- hafnon (HfSiO<sub>4</sub>), complex of Ti on the Hf site and the O vacancy (Ti<sub>Hf</sub>–V<sub>O</sub>), charge -2, spin 1, about Cs symmetry, nucleus: Ti with 6 O at 2.21 to 2.55 Å, part of the defect and with the most spin: HSE06 (remark: not checked against measurements) ⁴⁷Ti quadrupolar coupling constant -18.6 MHz, asymmetry parameter η 0.82
- gas-phase ion-pair formation e⁻ + Hf(OMe)4(py) → Hf(OMe)4⁻ + pyridine⁺ + e⁻, py: pyridine: ωB97M-V//ωB97X-D3(BJ) (remark: not checked against measurements) thermodynamic threshold (T = 0 K) 10.57 eV
- polar o-ZrO<sub>2</sub> co-doped on the cation sublattice with Mg (3.12%) and Nb (6.25%), fully relaxed at zero stress, one Zr<sub>29</sub>Nb<sub>2</sub>MgO<sub>64</sub> special quasirandom structure, uniform switching path that exchanges the polar and spacer layers: r2SCAN+rVV10 (remark: not checked against measurements) energy difference between the reversed and initial states at fixed dopant positions -1.7 meV per formula unit, half of the polarisation reversal 2P_s along the c-axis 53.3 μC/cm2
- Si<sub>0.5</sub>Ge<sub>0.5</sub>(100) with Si–OH and Ge–H on each Si–Ge dimer, placed on alternate sides of the dimer row, reaction O-H* + Si2Cl6 → O-Si(SiCl3)Cl2* + HCl (first ligand exchange; SiCl3 = trichlorosilyl), lateral cell area of 1.22 nm²: transition-state theory on HSE06-D3(BJ)//r2SCAN+rVV10 (remark: r2SCAN+rVV10 missed its lab check on barriers; one random arrangement of the alloy) base-10 logarithm of the rate constant (s⁻¹) at 300 °C, with the adsorbed state as the initial state 7.4, base-10 logarithm of the rate constant (s⁻¹) at 400 °C, with the adsorbed state as the initial state 8.1
- H-precovered AlN(0001), reaction site excepted, reaction C2H5* → H* + C2H4(g) (β-hydride elimination; the group's β H atom goes to a surface Al atom that is two bonds from its site) at two neighbouring top atoms (Al-C2H5 and Al-H), H on 3 of every 4 surface atoms, 1.00 nm² slab cell: r2SCAN+rVV10 zero-point correction to the activation barrier -0.10 eV, zero-point energy correction to the reaction energy to the separated products -0.17 eV
- decomposition of CHNH* to CH* + NH* on D0₂₃-structured (I4/mmm) ZrAl<sub>3</sub>(110) with Al termination: RPBE//rev-vdW-DF2 (remark: not checked against measurements) reaction energy at infinite separation of the adsorbed species -0.87 eV
- Nb<sub>2</sub>O<sub>5</sub> with an amorphous structure, one N2 molecule, at one cell's bottleneck, in a ring of 7 Nb and 7 O atoms, centred 2 Å from the nearest atom of the undisturbed glass, closest contact N to O 2.38 Å: PBE0-D3(BJ) on r2SCAN+rVV10 geometries (remark: not checked against measurements; a learned potential made the glass; bonds of the glass change; a lower path may be missing; the energy may include a settling of the glass) overall diffusion barrier along the optimal minimum-energy path (MEP) through the glass, referenced to the lowest-energy site 3.01 eV
- Mn substituting for Ni at the coincidence interface of Si-terminated NiSi2(111) with O-terminated α-quartz SiO2(0001), solute occupying an Ni site 2.3 Å from the interface plane, one per 0.88 nm², surface cells matched 7:4, rotated by 19.1°, SiO<sub>2</sub> strained 2.4% and 2.4%: r²SCAN (remark: not checked against measurements; an idealized interface, with no sites tried inside the SiO2; the partner has distorted) E<sub>seg</sub> vs. substitutional solute in bulk NiSi<sub>2</sub> (E<sub>seg</sub> < 0: segregation favored) 1.09 eV